First-principles data

Within PBEsol+D3(BJ), the (101) Cu4As surface (I4/m, tetragonal) (thickness t = 9.3 Å) (remark: doubtful: it includes the strain energy of another functional's geometry) is found to have a surface energy per unit area of 2.42 J/m2. Within EAM (force field), TiPt2Al (P4/mmm, tetragonal) (remark: doubtful: it relaxed to a cell whose proportions differ from the given one's by over 8%) is found to have a C44 of 60.75 GPa, a ν_VRH of 0.381, a longitudinal sound velocity v_l (polycrystalline) of 4.421 km s⁻¹, a v_t (polycrystal) of 1.937 km s⁻¹ and a θ_D from the mean sound velocity of 260.8 K. The (001) surface of Rb2PdH2 (I4/mmm) (12.7 Å film) was studied in MACE-MPA-0 (machine-learned potential), where its surface energy per unit area equals 0.12 J/m2. the (010) MgPdGa surface (Pnma, orthorhombic) (thickness t = 6.3 Å) was studied in HSE06 hybrid DFT, where its calculated energy gap equals 0.00 eV. Within r2SCAN meta-GGA, Mg2Cd4TeSe5 (P1, triclinic) is found to have an electron band mass of 0.15 m_0. Within HSE06 hybrid DFT, a Se-on-Cl substitution (SeCl) in Tl2TiFCl4 (P4/mmm, tetragonal) (substituted fraction x = 1/16) is found to have a cell length a of 7.611 Å, a unit-cell edge length c of 3.957 Å, a mean nearest-neighbor distance d_NN of the dopant site of 2.302 Å and a volumetric strain based on volume per atom of 0.119 %. A neutral H interstitial defect (H_i) in TiHf2NbC4 (P2/m, monoclinic) (relative to the pure elements, supercell of 32 atoms) was studied in HSE06 hybrid DFT (remark: doubtful: it includes the strain energy of another functional's geometry), where its formation energy E_f equals 1.25 eV. A Pd-on-Co substitution (PdCo) in HfCoSi (Pnma, orthorhombic) (substituted fraction x = 1/8) was studied in r²SCAN+rVV10, where its density of states within about 0.4 eV of the Fermi energy equals 0.638 states/eV per atom. A neutral Li interstitial defect (Li_i) in AgCd3PS6 (Cc, monoclinic) (calculated in a cell of 44 atoms) was studied in HSE06 hybrid DFT, where its calculated max. energy gap near E_F equals 2.374 eV and its calculated energy gap between occupied and unoccupied states equals 0.000 eV. the (100) MgY2Ga2 surface (P4/mbm, tetragonal) (thickness t = 11.0 Å) was studied in DFT (PBEsol), where its density of states within about 0.2 eV of the Fermi energy equals 0.843 states/eV per atom. Within r2SCAN meta-GGA, a neutral Rh vacancy (14-fold site) in La3Rh9B2Ge (P-3m1) (30-atom cell) is found to have an average displacement of first-nearest-neighbor atoms away from the defect site of -0.145 Å and a largest displacement of a host atom of 0.169 Å. Within EAM (force field), Cu2Co8Ni (C2/m, monoclinic) is found to have a θ_D from the mean sound velocity of 401.6 K. Within BEEF-vdW, Au substituting for Zn in MgHg2ZnS4 (R3m) (1 in 4) (remark: doubtful: the moment doesn't fit the electron count, so bands are partly filled on this k-mesh) is found to have a net magnetic moment of the simulation cell (spin only) of 0.558 μB and a maximum site-projected spin moment of 0.140 μB. Within SevenNet-l3i5 (machine-learned potential), CrMoPt2Ni12 (Cmmm) is found to have a v_t (polycrystal) of 2.444 km s⁻¹ and a θ_D from the mean sound velocity of 360.7 K. Within HSEsol, the (100) CaZnP surface (C2/m, monoclinic) (thickness t = 9.6 Å) (remark: doubtful: it includes the strain energy of another functional's geometry) is found to have a surface energy per unit area of 1.14 J/m2. Within HSE12s, the (11-20) KScSe2 surface (R3m, rhombohedral) (thickness t = 5.9 Å) is found to have a calculated minimum vertical band gap of 2.383 eV.